First-principles data

Within r2SCAN+rVV10, the band of the symmetric N-H stretch of NH2 bonded to Si (3 modes per cell) at the reacting site before the step N-H* + SiMe3(NMe2) → N-SiMe3* + HNMe2 on Si(100)-2×1 saturated with one NH2 and one H per dimer (NH2 groups aligned on one side of the row) (cell area 1.2 nm²) is found to have an intensity-weighted mean harmonic frequency of 3479 cm^-1, a 0→1 transition wavenumber (Morse oscillator estimate) of 3320 cm^-1 and a ν̃_harm with H replaced by ²H of 2515 cm^-1.
Within DD-PBE0 on HSE06 geometries, a H_i-N_i pair in 4H-SiC (4H polytype, charge +1, spin 1/2, about Cs symmetry, nucleus: H with 1 C at 1.09 Å, part of the defect, 1.98 Å from the atom with the most spin) is found to have an isotropic hyperfine constant a of the ¹H nucleus of -11.6 MHz, an axial component b of the ¹H hyperfine tensor (with A∥ = a + 2b) of 5.54 MHz and a net spin within the atom's Voronoi cell of 0.009 electrons.
Within r2SCAN+rVV10, the reaction aniline → NHPh* + H* (by N-H scission) on F-terminated amorphous Al2O3 (7.2 F nm⁻²) (1.11 nm² supercell) (remark: one patch of a glass that a learned potential made; the slab has a lower form) is found to have a H–O separation at the saddle point for the bond that forms of 0.98 Å, a N–Al separation at the saddle point for the bond that forms of 1.80 Å, a N–H separation at the saddle point for the bond that breaks of 2.16 Å and a minimum possible magnitude of the transition state's imaginary frequency of 92 cm^-1.
Na2CdSn (No. 194) (r2SCAN-optimized geometry) was studied in r2SCAN+SOC (remark: its Fermi surface is small, so slight doping could change this greatly), where its ρ₀λ product along a (constant mean free path approximation) equals 168 ×10⁻¹⁶ Ω m², its ρλ along the c axis at constant λ equals 721 ×10⁻¹⁶ Ω m² and its ρ0λ from the directionally averaged conductivity in the constant-mean-free-path approximation equals 226 ×10⁻¹⁶ Ω m².
Within HSE06//r2SCAN+rVV10, the reaction NH2(surface) + 1/2 Cl2(g) → Cl(surface) + 1/2 N2(g) + H2(g) on AlN(0001), with NH2 on three in four of the top Al atoms and NH3 on the rest, after replacing 3.0 NH2 per nm² by Cl (1.00 nm² cell) (remark: not checked against measurements; the polar slab has an unscreened field) is found to have a mean ΔE_rxn from zero up to this coverage of -0.86 eV.
Within r2SCAN+rVV10, Cl2/θ-TaN(0001), bare Ta termination (coverage 1.12 per nm², reacted: split into 2 × Cl (on Ta), 1 Cl-Cl bond opened) (remark: the surface is metastable, as it has a lower form) is found to have a net Bader charge of the original adsorbate species of -1.37 e and a work function shift upon adsorption of -0.48 eV.
Within binary-encounter-Bethe (BEB) theory on Hartree-Fock orbitals with an ωB97M-V threshold, gaseous NHBr (name: bromohydridonitrogen) (remark: not checked against measurements) is found to have a rate coefficient for ionization by electron impact (Maxwell–Boltzmann distribution, k_BT_e = 2 eV) of 1.4e-16 m³/s, a rate coefficient for ionization by electron impact (Maxwell–Boltzmann distribution, k_BT_e = 3 eV) of 1.2e-15 m³/s, a rate coefficient for ionization by electron impact (Maxwell–Boltzmann distribution, k_BT_e = 5 eV) of 8e-15 m³/s and a rate coefficient for ionization by electron impact (Maxwell–Boltzmann distribution, k_BT_e = 10 eV) of 4.2e-14 m³/s.
Within rev-vdW-DF2, gaseous La(C8H17N2)3 (C8H17N2 has SMILES CC[N-]C(C)=NC(C)(C)C) (from the crystal with space group P21/c, 4 formula units per primitive cell, hypothetical packing copied from the Gd analogue) is found to have a molecular dipole moment of 0.55 D and a mean r(La–N) of 2.526 Å.